DFT results

tetragonal Ru2TaO6 (space group P42/mnm, #136) by r2SCAN, by a search for non-collinear orders -> total magnetization from a noncollinear calculation 0.00 μB per formula unit
hexagonal VPt3 (space group P63/mmc, #194) by r2SCAN, by a search for non-collinear orders -> total magnetization from a noncollinear calculation 0.00 μB per formula unit